DFT results

Calculations on the band of the O-H stretch of weakly hydrogen-bonded OH bonded to Si (one mode per cell) at the reacting site before the step Ta-O-H* + HfCl4 → Ta-O-HfCl3* + HCl (earlier: TaCl5 binds at O-H and loses Cl as HCl, then H2O replaces the grafted group's Cl with OH, releasing HCl (four times)) on α-cristobalite SiO2(101) surface with 4.9 single silanol groups per nm² (1.6 nm² per periodic cell) with r2SCAN+rVV10 yield a ⟨d⟩ of the stretching bonds of 0.969 angstrom, a k_∥ (Cartesian, interatomic, along the bond) of 46.7 eV/Å² and a d_HB(H···O) of 2.27 angstrom.
With PBEsol, we obtain for the band of the antisymmetric C-H stretch of CH3 bonded to O (6 modes per cell) at the reacting site after the step Si-H* + Hf(OMe)4 → Si-Hf(OMe)3* + MeOH on H-terminated Si(100)-(2×1) (one H per dimer atom) (1.2 nm² per periodic cell) (remark: the product may have lower forms) a ⟨d⟩ of the stretching bonds of 1.106 angstrom.
Calculations on the band of the Si-H stretch of SiH bonded to three Ir (one mode per cell) at the reacting site after the step SiH3* → SiH2* + H* (earlier: SiH4 dissociates at its bond to H) on pristine Ir(111) slab (1.0 nm² per periodic cell) with r2SCAN+rVV10 (remark: one H had left the Si atom beforehand, which the equation doesn't show; the product may have lower forms) yield a ⟨d⟩ of the stretching bonds of 1.481 angstrom and a k_∥ (Cartesian, interatomic, along the bond) of 17.5 eV/Å².
Calculations on the band of the Si-N stretch of NH2 bonded to Si (2 modes per cell) at the reacting site before the step N-H* + SiMe2(NMe2)2 → N-SiMe2(NMe2)* + HNMe2 on NH2/NH-terminated β-Si3N4(0001) (6.0 NH2 nm⁻², 6.0 NH nm⁻²) (1.5 nm² per periodic cell) with r2SCAN+rVV10 yield a ⟨d⟩ of the stretching bonds of 1.728 angstrom and a k_∥ (Cartesian, interatomic, along the bond) of 20.2 eV/Å².
With rev-vdW-DF2, we obtain for the band of the O-H stretch of hydrogen-bonded OH bonded to two Hf (the highest in wavenumber of 3 such; one mode per cell) at the reacting site after the step O-H* + TiCl4 → O-TiCl3* + HCl on HfO2(-111) (monoclinic, hydroxylated, terminal OH 2.3/nm², bridging OH 2.3/nm²) (1.3 nm² per periodic cell) (remark: the product may have lower forms) a ⟨d⟩ of the stretching bonds of 0.986 angstrom.
With rev-vdW-DF2, we obtain for the band of the Ru-O stretch of O bonded to Mo and Ru (mixed with the Mo-Cl stretch of Cl bonded to Mo; one mode per cell) at the reacting site after the step MoO2Cl2 → MoOCl2* + O* on pristine Ru(0001) slab (1.0 nm² per periodic cell) (remark: the product may have lower forms) a ⟨d⟩ of the stretching bonds of 2.110 angstrom.